Computed values

formula; system; theory; remark; result
OH-terminated amorphous HfO2 (6.7 OH nm⁻²); reaction PH3 → PH2* + H*, 1.19 nm² surface unit cell; r2SCAN+rVV10; "not checked against measurements; one patch of a glass that a learned potential made; other bonds change too"; reaction energy to the adsorbed products, relative to the separated reactants 1.16 eV
the reaction SiI2OCH(CH2N(CH3)2)(CH3)* → dmap* + SiI2* on Ni-terminated δ-Ni2Si(100) (axes b < a < c); dmap: 1-dimethylamino-2-propoxide; RPBE//rev-vdW-DF2; "not checked against measurements; a bond is so stretched that an adsorbate may be little more than its pieces"; reaction energy relative to isolated adsorbed species, without coadsorbate interactions 0.36 eV
the reaction CCCC(CF2)O* → CCCC(CF)O* + F* on Al-terminated θ-CuAl2(001); -; rev-vdW-DF2; "not checked against measurements; the surface itself rearranges"; reaction energy relative to isolated adsorbed species, without coadsorbate interactions -1.52 eV
loss of one H atom from adsorbed CH2CHCH2O to the Co(0001) surface, leaving CHCHCH2O* and H*; -; optB88-vdW//rev-vdW-DF2; not checked against measurements; reaction energy relative to isolated adsorbed species, without coadsorbate interactions 0.11 eV
OH-terminated amorphous Al2O3 (7.2 OH nm⁻²); "reaction [C5H9O2]* + MoO2Cl2 → Cl* + [C5H9O2]MoO2Cl at a full inhibitor layer of pivalic acid (bound by tBuCOOH + OH* → C5H9O2* + H2O; 3.6 per nm²), less one molecule per cell,, 1.11 nm² surface unit cell"; HSE06-D3(BJ)//r2SCAN+rVV10; "not checked against measurements; one patch of a glass that a learned potential made; the slab has a lower form"; energy of the separated products relative to the separated reactants 1.18 eV
reaction Rh(Cp)* → Rh(cyclo[CCHCHCHCH])* + H* on Rh(211); -; r2SCAN+rVV10//rev-vdW-DF2; "this method puts whole depositions too far uphill; the slab's lower magnetic state isn't used"; reaction energy relative to isolated adsorbed species, without coadsorbate interactions 0.11 eV
OH-terminated amorphous SiO2 (4.1 OH nm⁻²); "reaction [C4H12NSi]* + Mo(CO)6 → [C4H12NSi]Mo(CO)5* + CO at a full inhibitor layer of bis(dimethylamino)dimethylsilane (bound by SiMe2(NMe2)2 + H* → SiC4H12N* + C2H7N; 2.1 per nm²), less one molecule per cell,, 1.45 nm² surface unit cell"; optB88-vdW//r2SCAN+rVV10; "not checked against measurements; one patch of a glass that a learned potential made; the reference layer relaxed to a lower form; the slab has a lower form"; "reaction energy to the adsorbed products, relative to the separated reactants 0.18 eV; energy of the separated products relative to the separated reactants 0.43 eV"
the reaction SiClOH* → OH* + SiCl* on Si-terminated Mo5Si3(110); -; optB88-vdW//rev-vdW-DF2; not checked against measurements; reaction energy relative to isolated adsorbed species, without coadsorbate interactions 0.21 eV
CHNH* dissociation into CH* and NH* on Cu(111); -; optB88-vdW//rev-vdW-DF2; not checked against measurements; reaction energy relative to isolated adsorbed species, without coadsorbate interactions 0.81 eV
the reaction CCHC(C)CHCHCC* → CCHCHC(C)CHC* + C* on Ru(0001); -; RPBE//rev-vdW-DF2; not checked against measurements; reaction energy relative to isolated adsorbed species, without coadsorbate interactions -0.57 eV
bare TiN(100); "reaction [C6H6N]* + Ru(PhEt)(Et-chd) → [C6H6N]Ru(PhEt)* + Et-chd (Ru(PhEt)(Et-chd) = (1-ethyl-1,4-cyclohexadiene)(ethylbenzene)ruthenium) at a full inhibitor layer of aniline (bound by aniline → C6H6N* + ½ H2; 4.5 per nm²), less one molecule per cell,, 1.78 nm² cell"; optB88-vdW//r2SCAN+rVV10; not checked against measurements; "reaction energy to the adsorbed products, relative to the separated reactants 0.32 eV; energy of the separated products relative to the separated reactants 1.10 eV"
SiI3* → SiI2* + I* on the Si-terminated tetragonal MoSi2(112) surface; -; rev-vdW-DF2; "not checked against measurements; a pose with a barely broken bond is lower"; reaction energy relative to isolated adsorbed species, without coadsorbate interactions -0.50 eV
the reaction Al(C2H5)2(MeCp)* → Al(C2H5)2* + (MeCp)* on Al/Sc-terminated Al3Sc(111); -; RPBE//rev-vdW-DF2; this method puts whole depositions too far uphill; reaction energy relative to isolated adsorbed species, without coadsorbate interactions -1.11 eV
loss of one H atom from adsorbed SiHF to the Ir(211) surface, leaving SiF* and H*; -; RPBE//rev-vdW-DF2; not checked against measurements; reaction energy relative to isolated adsorbed species, without coadsorbate interactions -1.49 eV
elementary step COOH* → CO2* + H* at the Co/Si-terminated (100) surface of CoSi; -; RPBE//rev-vdW-DF2; not checked against measurements; reaction energy relative to isolated adsorbed species, without coadsorbate interactions 0.20 eV
SiH2Cl2* → SiHCl2* + H* on the Si-terminated C54-TiSi2(111) surface; -; RPBE//rev-vdW-DF2; not checked against measurements; reaction energy relative to isolated adsorbed species, without coadsorbate interactions -0.44 eV
dissociation of adsorbed SiClF3 into SiF3* and Cl* on Si-terminated CoSi2(111); -; optB88-vdW//rev-vdW-DF2; not checked against measurements; reaction energy relative to isolated adsorbed species, without coadsorbate interactions -0.66 eV
H-elimination step cyclo[C(CH2CH3)CH2CH2CH2CH]* → cyclo[C(CH2CH3)CH2CH2CHCH]* + H* on a NiSi(111) slab with Ni/Si termination; -; RPBE//rev-vdW-DF2; not checked against measurements; reaction energy relative to isolated adsorbed species, without coadsorbate interactions -0.52 eV
MoO2Br2* dissociation to MoOBr2* + O* on O/Mo(110) with an initial coverage of 8.0 O atoms/nm²; 1.12 nm² surface supercell; RPBE//rev-vdW-DF2; "this method puts whole depositions too far uphill; the layer rearranges into a higher form than its reference, and a lower one may exist; it may split as it lands"; reaction energy relative to isolated adsorbed species, without coadsorbate interactions -0.19 eV
(0001) surface of β-Si3N4 with 6.0 NH2 nm⁻² and 6.0 NH nm⁻²; "etch step (*N)2SiF2 + NH3(g) → (*N)SiF2(NH2) + *NH (NH3 breaking the Si-N back bond; once the site has reacted with 1 HF; the site also has a dative bond to *NH2), surface unit cell of 1.50 nm²"; ωB97M-V//r2SCAN+rVV10 with a CCSD(T) cluster correction; "not checked against measurements; other bonds change too"; reaction energy from the separated reactants to the product -0.65 eV
the reaction Al(N(CH3)2)2* + TiF4* → Al(N(CH3)2)2F* + TiF3* on Al-terminated Al3Ti(110); -; optB88-vdW//rev-vdW-DF2; this method puts whole depositions too far uphill; reaction energy relative to isolated adsorbed species, without coadsorbate interactions 0.35 eV
the reaction Al(CH2CHCH2)Cl2* → Al(CH2CHCH2)Cl* + Cl* on Al/Ni-terminated NiAl(110); -; r2SCAN+rVV10//rev-vdW-DF2; this method puts whole depositions too far uphill; reaction energy relative to isolated adsorbed species, without coadsorbate interactions 0.24 eV
methylated silica glass (SiCOH) with three Si atoms per methyl group (simulation cell Si30C10O55H30); reaction Si-CH3 + HCl → Si-Cl + CH4 of one molecule with one Si-CH3 bond, for one 1.84 Å Si–C bond selected for low transition-state energy, attacked Si coordinated by 3 O and 1 C, leaving C by 3 H and 1 Si, at 111°, 111° and 111° to the breaking bond; r2SCAN+rVV10; "this method missed its lab check on reaction energies; the glass is a bond-switching model"; reaction energy E_rxn (w.r.t. the isolated molecule and bare glass, by-product outgassed, negative if downhill) -1.02 eV
the reaction SiClI2* → SiClI* + I* on Si-terminated tetragonal WSi2(112); -; RPBE//rev-vdW-DF2; not checked against measurements; reaction energy relative to isolated adsorbed species, without coadsorbate interactions -0.40 eV
CH3C(CH2)(CH3)N* dissociation to CH3C(CH3)N* + CH2* on Mo3Si(110)-Si; -; RPBE//rev-vdW-DF2; not checked against measurements; reaction energy relative to isolated adsorbed species, without coadsorbate interactions 0.31 eV
dissociation of adsorbed BO into adsorbed B and O on Si-terminated TaSi2(10-12); -; r2SCAN+rVV10//rev-vdW-DF2; "not checked against measurements; the surface itself rearranges"; reaction energy relative to isolated adsorbed species, without coadsorbate interactions -0.66 eV
dissociation of adsorbed N(CH3)2 into CH3NCH2* and H* on Al-terminated RuAl(100); -; rev-vdW-DF2; not checked against measurements; reaction energy relative to isolated adsorbed species, without coadsorbate interactions 0.45 eV
the reaction Ta(NH3)F2* → TaF2* + NH3* on N-terminated ε-TaN(10-11); -; r2SCAN+rVV10//rev-vdW-DF2; this method puts whole depositions too far uphill; reaction energy relative to isolated adsorbed species, without coadsorbate interactions -0.41 eV
clean (110) surface of tungsten; "reaction [CH2O]* + Mo(NtBu)2(NMe2)2 → NMe2* + [CH2O]Mo(NtBu)2(NMe2)* (Mo(NtBu)2(NMe2)2 = bis(tert-butylimido)bis(dimethylamido)molybdenum) at a full inhibitor layer of trimethoxy(propyl)silane (bound by Si(nPr)(OMe)3 → SiC5H13O2* + CH2O* + ½ H2; 2.0 per nm²), 1.48 nm² surface unit cell"; optB88-vdW//r2SCAN+rVV10; not checked against measurements; reaction energy to the adsorbed products, relative to the separated reactants 0.88 eV
Si(111) with a full layer of H, one on each top Si atom; "etch step (*Si)SiF3 + HCl(g) → *SiH + SiClF3(g) (HCl breaking the last Si-Si back bond; once the site has reacted with 2 HF), surface unit cell of 1.15 nm²"; r2SCAN+rVV10; "not checked against measurements; other bonds change too"; final-state energy before desorption, relative to the separated reactants -0.62 eV
H-covered Si(001)-2×1; reaction H* + H* → H2(g) (recombinative desorption) at facing atoms of two dimer rows (Ge-H and Ge-H), 2.36 nm² cell; RPBE//r2SCAN+rVV10; "not checked against measurements; the path was followed in a higher electronic state"; "energy of reaction to the adsorbed products (desorption not included) 1.52 eV; desorption energy of the gaseous product -0.04 eV"
bond cleavage in adsorbed AlH(N(CH3)2) yielding the adsorbates AlH and N(CH3)2 on aluminum-terminated Al3Ta(110); -; r2SCAN+rVV10//rev-vdW-DF2; this method puts whole depositions too far uphill; reaction energy relative to isolated adsorbed species, without coadsorbate interactions 0.68 eV